First-principles data

Q: What does r2SCAN+SOC give for the (101) surface of Ta5Cu4Ge4 in I4/m (10.3 Å film)?
A: The theoretical band gap is 0.00 eV.

Task: estimate the AM05 result for a Ni_Sn^{×} center (site 3 of 3) in tetragonal Sr2PdNi3Sn4 in P-4m2 (calculated in a cell of 30 atoms).
Answer: density of states within about 0.4 eV of the Fermi level 0.669 states/eV per atom

Q: What does HISS give for a (010)-oriented orthorhombic Pd2NiTe2 surface in Ibam (11.3 Å slab)?
A: The work function is 4.93 eV.

Q: What does HISS give for a (010) film of NiYb (approximately 10 Å thick)?
A: The work function is 3.24 eV.

Task: estimate the PET-OMat-S (machine-learned potential) result for tetragonal TiTaNb2N4 in P4mm.
Answer: shear modulus (Hill average) 121.0 GPa, Young's modulus (Hill average) 319.0 GPa, elastic constant C11 479.4 GPa, elastic constant C12 284.5 GPa, elastic constant C13 159.9 GPa and elastic constant C33 478.2 GPa

Q: What does DFT-PBEsol give for rhombohedral Ga4AlAs4Sb in R3m?
A: The lowest optical phonon at the zone centre (negative if imaginary) is 37.31 cm⁻¹.

Q: What does rev-vdW-DF2 give for a Vac_Se^{×} center (site 2 of 4) in monoclinic ordered ZnS0.5Se0.5 in Cm (32 atoms per supercell, pure elements as reference) (remark: doubtful: it includes the strain energy of another functional's geometry)?
A: The defect formation energy is 3.11 eV.

Task: estimate the DFT-r2SCAN result for tetragonal SrCa3Ag8Al8 in I4mm.
Answer: density of states within about 0.4 eV of the Fermi level 0.470 states/eV per atom and energy of mixing from SrAg2Al2 and CaAg2Al2 in the P4/nmm structure 1.008 meV/atom

Q: What does r2SCAN+D4 give for a H_i^{×} center in orthorhombic ordered Rb0.8K0.2I in Immm (30 atoms per supercell, pure elements as reference) (remark: doubtful: it includes the strain energy of another functional's geometry)?
A: The defect formation energy is 2.08 eV.

Task: estimate the DFT-HSE06 result for a neutral Mo vacancy (13-fold site) in Hf5Mo5Ge6 in P321 (32-atom cell, from the pure elements) (remark: doubtful: it includes the strain energy of another functional's geometry).
Answer: defect formation energy 1.25 eV

Task: estimate the DFT-PBEsol result for a Ti_Ca center in orthorhombic Ca2AgGa6Sn in C222 (1/6 substitution).
Answer: density of states within about 0.4 eV of the Fermi level 0.367 states/eV per atom

Task: estimate the DFT-HSE06 result for orthorhombic NbSn2 in Fddd.
Answer: energy of formation -0.18 eV per atom

Q: What does HSE12 give for cubic Cr3Ir in Pm-3n?
A: The density of states within about 0.4 eV of the Fermi level is 0.663 states/eV per atom.

Task: estimate the DFT-HSE06 result for a (010)-oriented monoclinic La2CuSi2 surface in C2/m (6.3 Å slab).
Answer: work function 3.28 eV

Q: What does DFT-PBEsol give for orthorhombic Mo2CoRh5 in Amm2?
A: The mean distance from Rh to its 12 nearest neighbours is 2.669 Å.

Q: What does GAM give for a neutral Rh vacancy (4-fold site) in Ba2Rh3IrSn4 in P-4m2 (30-atom cell)?
A: The density of states within about 0.4 eV of the Fermi level is 0.628 states/eV per atom.